Computed values

crystal, symmetry, theory, result
B2S4Sr, Cccm, r2SCAN, "√⟨u_a²⟩ of Sr at 298 K 0.119 Å; Sr rms displacement from equilibrium along b, ⟨u_b²⟩^(1/2), at 298 K 0.096 Å; Sr c-axis RMS displacement at 298 K 0.097 Å; √⟨u_a²⟩ of B at 298 K 0.079 Å; B rms displacement from equilibrium along b, ⟨u_b²⟩^(1/2), at 298 K 0.095 Å; B c-axis RMS displacement at 298 K 0.096 Å"
O4SiSm2Te, Pbcm, r2SCAN, "√⟨u_a²⟩ of O at 298 K 0.077 Å; O rms displacement from equilibrium along b, ⟨u_b²⟩^(1/2), at 298 K 0.080 Å; O c-axis RMS displacement at 298 K 0.080 Å; √⟨u_a²⟩ of Te at 298 K 0.073 Å; Te rms displacement from equilibrium along b, ⟨u_b²⟩^(1/2), at 298 K 0.092 Å; Te c-axis RMS displacement at 298 K 0.085 Å"
GaIrS3, P2_1/m, r2SCAN+rVV10, "√⟨u_a²⟩ of Ga at 298 K 0.078 Å; Ga rms displacement from equilibrium along b, ⟨u_b²⟩^(1/2), at 298 K 0.086 Å; Ga c-axis RMS displacement at 298 K 0.129 Å; √⟨u_a²⟩ of Ir at 298 K 0.065 Å; Ir rms displacement from equilibrium along b, ⟨u_b²⟩^(1/2), at 298 K 0.061 Å; Ir c-axis RMS displacement at 298 K 0.076 Å"
O5Sc2Se, P2_1/c, r2SCAN, "√⟨u_a²⟩ of O at 298 K 0.093 Å; O rms displacement from equilibrium along b, ⟨u_b²⟩^(1/2), at 298 K 0.101 Å; O c-axis RMS displacement at 298 K 0.090 Å"
L-FMg2N, -, r2SCAN, Mg c-axis RMS displacement at 298 K 0.078 Å; root-mean-square displacement of magnesium perpendicular to the c axis at 298 K 0.071 Å; N c-axis RMS displacement at 298 K 0.068 Å; root-mean-square displacement of nitrogen perpendicular to the c axis at 298 K 0.066 Å; F c-axis RMS displacement at 298 K 0.157 Å; root-mean-square displacement of fluorine perpendicular to the c axis at 298 K 0.078 Å
Cu2NiO4, C2/c, r2SCAN+U, "√⟨u_a²⟩ of O at 298 K 0.080 Å; O rms displacement from equilibrium along b, ⟨u_b²⟩^(1/2), at 298 K 0.070 Å; O c-axis RMS displacement at 298 K 0.078 Å"
Tm2OS2, P21/c, r2SCAN, "√⟨u_a²⟩ of S at 298 K 0.082 Å; S rms displacement from equilibrium along b, ⟨u_b²⟩^(1/2), at 298 K 0.079 Å; S c-axis RMS displacement at 298 K 0.083 Å"
SrCuSi4O10, P4/ncc, r2SCAN, O c-axis RMS displacement at 298 K 0.135 Å; root-mean-square displacement of oxygen perpendicular to the c axis at 298 K 0.119 Å
HfN5Ti5, C2/m, r2SCAN, "√⟨u_a²⟩ of N at 298 K 0.059 Å; N rms displacement from equilibrium along b, ⟨u_b²⟩^(1/2), at 298 K 0.060 Å; N c-axis RMS displacement at 298 K 0.059 Å"
LaY2TaO7, Cmcm, r2SCAN, "√⟨u_a²⟩ of Ta at 298 K 0.055 Å; Ta rms displacement from equilibrium along b, ⟨u_b²⟩^(1/2), at 298 K 0.055 Å; Ta c-axis RMS displacement at 298 K 0.057 Å; √⟨u_a²⟩ of O at 298 K 0.080 Å; O rms displacement from equilibrium along b, ⟨u_b²⟩^(1/2), at 298 K 0.077 Å; O c-axis RMS displacement at 298 K 0.078 Å"
BaS4Sb2, P2_1/c, r2SCAN+rVV10, "√⟨u_a²⟩ of S at 298 K 0.115 Å; S rms displacement from equilibrium along b, ⟨u_b²⟩^(1/2), at 298 K 0.123 Å; S c-axis RMS displacement at 298 K 0.136 Å"
Ag2BInSe4, I-4, r2SCAN, Ag c-axis RMS displacement at 298 K 0.179 Å; root-mean-square displacement of silver perpendicular to the c axis at 298 K 0.190 Å; In c-axis RMS displacement at 298 K 0.122 Å; root-mean-square displacement of indium perpendicular to the c axis at 298 K 0.124 Å; B c-axis RMS displacement at 298 K 0.111 Å; root-mean-square displacement of boron perpendicular to the c axis at 298 K 0.109 Å
CsNdS2, P6_3/mmc, r2SCAN+rVV10, Cs c-axis RMS displacement at 298 K 0.113 Å; root-mean-square displacement of cesium perpendicular to the c axis at 298 K 0.131 Å; Nd c-axis RMS displacement at 298 K 0.098 Å; root-mean-square displacement of neodymium perpendicular to the c axis at 298 K 0.085 Å; S c-axis RMS displacement at 298 K 0.098 Å; root-mean-square displacement of sulfur perpendicular to the c axis at 298 K 0.097 Å
marcasite-type iron diphosphide, Pnnm, r2SCAN, "√⟨u_a²⟩ of Fe at 298 K 0.048 Å; Fe rms displacement from equilibrium along b, ⟨u_b²⟩^(1/2), at 298 K 0.048 Å; Fe c-axis RMS displacement at 298 K 0.046 Å; √⟨u_a²⟩ of P at 298 K 0.052 Å; P rms displacement from equilibrium along b, ⟨u_b²⟩^(1/2), at 298 K 0.055 Å; P c-axis RMS displacement at 298 K 0.061 Å"
Ag2Cu2S4Ti, I-42m, r2SCAN, Ag c-axis RMS displacement at 298 K 0.110 Å; root-mean-square displacement of silver perpendicular to the c axis at 298 K 0.187 Å; Cu c-axis RMS displacement at 298 K 0.154 Å; root-mean-square displacement of copper perpendicular to the c axis at 298 K 0.116 Å; Ti c-axis RMS displacement at 298 K 0.091 Å; root-mean-square displacement of titanium perpendicular to the c axis at 298 K 0.081 Å
Ge2Li4N6Sr3, C2/m, r2SCAN, "√⟨u_a²⟩ of Ge at 298 K 0.065 Å; Ge rms displacement from equilibrium along b, ⟨u_b²⟩^(1/2), at 298 K 0.062 Å; Ge c-axis RMS displacement at 298 K 0.066 Å; √⟨u_a²⟩ of N at 298 K 0.082 Å; N rms displacement from equilibrium along b, ⟨u_b²⟩^(1/2), at 298 K 0.090 Å; N c-axis RMS displacement at 298 K 0.081 Å"
CuPtGaO4, Imma, r2SCAN, "√⟨u_a²⟩ of Ga at 298 K 0.062 Å; Ga rms displacement from equilibrium along b, ⟨u_b²⟩^(1/2), at 298 K 0.069 Å; Ga c-axis RMS displacement at 298 K 0.065 Å; √⟨u_a²⟩ of O at 298 K 0.070 Å; O rms displacement from equilibrium along b, ⟨u_b²⟩^(1/2), at 298 K 0.069 Å; O c-axis RMS displacement at 298 K 0.070 Å"
Ag2SiTe4Zn, I-4, r2SCAN+rVV10, Te c-axis RMS displacement at 298 K 0.134 Å; root-mean-square displacement of tellurium perpendicular to the c axis at 298 K 0.123 Å
BaCuFeF7, Cc, r2SCAN+U, "√⟨u_a²⟩ of Fe at 298 K 0.083 Å; Fe rms displacement from equilibrium along b, ⟨u_b²⟩^(1/2), at 298 K 0.087 Å; Fe c-axis RMS displacement at 298 K 0.086 Å; √⟨u_a²⟩ of F at 298 K 0.117 Å; F rms displacement from equilibrium along b, ⟨u_b²⟩^(1/2), at 298 K 0.117 Å; F c-axis RMS displacement at 298 K 0.123 Å"
CuO7Se2V, P2_1/c, r2SCAN+rVV10, "√⟨u_a²⟩ of Cu at 298 K 0.111 Å; Cu rms displacement from equilibrium along b, ⟨u_b²⟩^(1/2), at 298 K 0.091 Å; Cu c-axis RMS displacement at 298 K 0.102 Å; √⟨u_a²⟩ of V at 298 K 0.096 Å; V rms displacement from equilibrium along b, ⟨u_b²⟩^(1/2), at 298 K 0.074 Å; V c-axis RMS displacement at 298 K 0.077 Å"
SrCaTeSe, R3m, r2SCAN+rVV10, Se c-axis RMS displacement at 298 K 0.098 Å; root-mean-square displacement of selenium perpendicular to the c axis at 298 K 0.098 Å
S3SnSr, Cmcm, r2SCAN, "√⟨u_a²⟩ of S at 298 K 0.103 Å; S rms displacement from equilibrium along b, ⟨u_b²⟩^(1/2), at 298 K 0.096 Å; S c-axis RMS displacement at 298 K 0.089 Å"
potassium hexanitroruthenate(II), R-3, r2SCAN, O c-axis RMS displacement at 298 K 0.163 Å; root-mean-square displacement of oxygen perpendicular to the c axis at 298 K 0.156 Å
CrGaO6W, P4_2nm, r2SCAN+U, O c-axis RMS displacement at 298 K 0.063 Å; root-mean-square displacement of oxygen perpendicular to the c axis at 298 K 0.070 Å